Calculations on CaHgPb [P63/mmc] with r²SCAN+rVV10 yield a formation energy of -0.43 eV/atom.
Calculations on Ag3Au7 [C2/m] with r2SCAN meta-GGA yield a formation energy of -0.06 eV/atom.
Calculations on Ga2GeTe [I-42d] with HSEsol yield a formation energy of -0.23 eV/atom.
Calculations on Ho2Rh3Si5 [Ibam] with r2SCAN meta-GGA yield a formation energy of -1.02 eV/atom.
Calculations on HfOS (hafnium oxysulfide) [P213] with HSE06 hybrid DFT yield a formation energy of -2.70 eV/atom.
With r2SCAN meta-GGA, we obtain for TbIrGa3 [Pnma] a formation energy of -0.73 eV/atom.
With r2SCAN meta-GGA, we obtain for Dy5Ge3C [P63/mcm] a formation energy of -0.87 eV/atom.
Calculations on dehydroxylated pyrophyllite (Al2Si4O11) [P-1] with r²SCAN+D4 yield a formation energy of -3.10 eV/atom.
Calculations on kesterite silver zinc tin sulfide with r2SCAN meta-GGA yield a formation energy of -0.50 eV/atom.
Calculations on InThO [P4/nmm] with r2SCAN meta-GGA yield a formation energy of -2.17 eV/atom.
Calculations on Sb4P3O16Se [Cm] with vdW-DF-cx yield a formation energy of -1.63 eV/atom.
Calculations on HfNi12Ga3 [P4/mmm] with r2SCAN meta-GGA yield a formation energy of -0.33 eV/atom.
With r2SCAN meta-GGA, we obtain for MgPt2 [Fd-3m] a formation energy of -0.58 eV/atom.
With rev-vdW-DF2, we obtain for BiGa7Se20 [Cm] a formation energy of -0.34 eV/atom.
Calculations on K2HgSnTe4 [I-42m] with HSE06 hybrid DFT yield a formation energy of -0.67 eV/atom.
Calculations on Ti5Ru [P4/mmm] with r2SCAN meta-GGA yield a formation energy of -0.23 eV/atom.
Calculations on Sr2RhCu [R3m] with r2SCAN meta-GGA yield a formation energy of -0.22 eV/atom.
Calculations on BiSn16(BF4)7F28 [Cm] (treated as non-magnetic) with r²SCAN+rVV10 yield a formation energy of -2.69 eV/atom.
With r²SCAN+U, we obtain for Li2Zn5Si5O16 [P1] a formation energy of -2.53 eV/atom.
Calculations on Y3Au4Ga7 [Immm] with r2SCAN meta-GGA yield a formation energy of -0.66 eV/atom.
Calculations on Ba2Cu3 [Cmcm] with r2SCAN meta-GGA yield a formation energy of 0.01 eV/atom.
Calculations on Mg2RhAg [P4/mmm] with r2SCAN meta-GGA yield a formation energy of -0.38 eV/atom.
Calculations on DyAgSb2 [P4/nmm] with r²SCAN+rVV10 yield a formation energy of -0.72 eV/atom.
With r²SCAN+rVV10, we obtain for palmierite-type strontium orthovanadate a formation energy of -3.19 eV/atom.
Calculations on NdSc3Zr4O14 [R-3m] with r2SCAN meta-GGA yield a formation energy of -3.58 eV/atom.
With r²SCAN+rVV10, we obtain for Zr3Ta2C5 [R-3m] a formation energy of -0.95 eV/atom.
Calculations on ordered Hg0.4Cd0.4Zn0.2Te [I-4m2] with r²SCAN+rVV10 yield a formation energy of -0.37 eV/atom.
With r²SCAN+rVV10, we obtain for MgHf3N4 [I4/mmm] a formation energy of -1.89 eV/atom.
With rev-vdW-DF2, we obtain for Y2N [R-3m] (no spin) a formation energy of -1.22 eV/atom.
With r2SCAN meta-GGA, we obtain for Ba2Si5N8 [Pmn21] a formation energy of -1.37 eV/atom.
With r2SCAN meta-GGA, we obtain for MgPtSi [Pnma] a formation energy of -0.77 eV/atom.
Calculations on AcSb [Fm-3m] with HSE06 hybrid DFT yield a formation energy of -1.47 eV/atom.